DFT results

W3TaS2Se6 in P-6m2, As replacing Se (site 1 of 3), sublattice concentration 1/18 by rVV10 -> density of states within about 0.4 eV of the Fermi level 0.215 states/eV per atom
4Hc-TaSe2, I replacing Se (site 2 of 4), sublattice concentration 1/24 by OFR2 -> density of states within about 0.4 eV of the Fermi level 0.648 states/eV per atom
Ga2ZnHf in P4/mmm by TM -> density of states within about 0.4 eV of the Fermi level 0.267 states/eV per atom
Mg5Ta3N8 in R-3m by HSE06 -> density of states within about 0.4 eV of the Fermi level 0.136 states/eV per atom
AgNiS4 in P2/c, neutral missing Ag atom, 24 atoms/cell by r2SCAN+rVV10 -> density of states within about 0.4 eV of the Fermi level 0.573 states/eV per atom
NbSe2 in P6_3/mmc, N replacing Se (site 1 of 2), x_N = 12.5% by MGGAC -> density of states within about 0.4 eV of the Fermi level 0.483 states/eV per atom
Mg4Ag5Bi in P4/mmm, Sb substituting for Bi, 1 in 4 by HSE06 (remark: doubtful) -> density of states within about 0.4 eV of the Fermi level 0.224 states/eV per atom
Al3NiRh2TiHf2 in Amm2 by mBEEF -> density of states within about 0.4 eV of the Fermi level 0.486 states/eV per atom
GdNiO3 in Pnma, N substituting for O (4-fold site), 1 in 24 by PBEsol -> density of states within about 0.4 eV of the Fermi level 0.382 states/eV per atom, spin polarisation near the Fermi level -4.08 %, largest spin moment on one atom 6.857 μB
W3NbS5Te3 in P3m1 by rVV10 -> density of states within about 0.4 eV of the Fermi level 0.309 states/eV per atom
tetragonal CoRh2Sb, Cu replacing Co, sublattice concentration 1/8 by PBEsol -> density of states within about 0.4 eV of the Fermi level 0.804 states/eV per atom, spin polarisation near the Fermi level -38.53 %, net spin moment of the cell 13.83 μB, largest spin moment on one atom 1.621 μB
Ti2TaAlC2 in P-3m1 by HSE06 -> density of states within about 0.4 eV of the Fermi level 0.268 states/eV per atom, shear modulus (Hill average) 153.7 GPa, Young's modulus (Hill average) 365.0 GPa, elastic constant C11 415.5 GPa, elastic constant C12 84.89 GPa, elastic constant C13 100.4 GPa
Ta3NbRu4 in P4/mmm, Pt substituting for Ru (site 4 of 4), 6.25% Pt by r2SCAN+SOC -> density of states within about 0.4 eV of the Fermi level 0.740 states/eV per atom
Rh3P2 in C222, S substituting for P, 1 in 12 by HSE06 -> density of states within about 0.4 eV of the Fermi level 0.323 states/eV per atom
WV2Si6 in C222, neutral vanadium on the Si site (10-fold site), 36 atoms/cell by rev-vdW-DF2 -> density of states within about 0.4 eV of the Fermi level 0.423 states/eV per atom
Sn4IrPd3La2 in C222, Ni replacing Pd (4-fold site), sublattice concentration 1/9 by r²SCAN -> density of states within about 0.4 eV of the Fermi level 0.563 states/eV per atom
Be6NiZn in R-3m, Ga substituting for Be (next to 10 Be, 1 Ni and 3 Zn), 1 in 24 by LDA -> density of states within about 0.4 eV of the Fermi level 0.186 states/eV per atom
Bi9La2Ca in P4/mmm, neutral B interstitial defect, 24 atoms/cell by r²SCAN -> density of states within about 0.4 eV of the Fermi level 0.470 states/eV per atom
YLaPS in R3m, Te replacing S, sublattice concentration 1/7 by r2SCAN+SOC -> density of states within about 0.4 eV of the Fermi level 0.352 states/eV per atom
Zr3Zn3N in Fd-3m, Au substituting for Zn (12-fold site), 1 in 12 by r²SCAN -> density of states within about 0.4 eV of the Fermi level 0.611 states/eV per atom
ordered In0.5Ga0.5Se0.125S0.125Te0.75 in Pm by PBEsol -> density of states within about 0.4 eV of the Fermi level 0.394 states/eV per atom, energy of mixing from In2Ga2SeTe3 and In2Ga2STe3 in the R3m structure 0.428 meV/atom
CrB-type ZrSi by HISS -> density of states within about 0.4 eV of the Fermi level 0.252 states/eV per atom
BaPdP in P213, neutral Pd-on-P antisite, 24-atom cell by r²SCAN -> density of states within about 0.4 eV of the Fermi level 0.410 states/eV per atom
ordered Mg0.5Cd1.5Hf2Pt3 in Pm by PBEsol (remark: doubtful: it relaxed to a cell whose proportions differ from the given one's by over 8%) -> density of states within about 0.4 eV of the Fermi level 0.461 states/eV per atom, energy of mixing from Mg2Hf2Pt3 and Cd2Hf2Pt3 in the R3m structure 6.863 meV/atom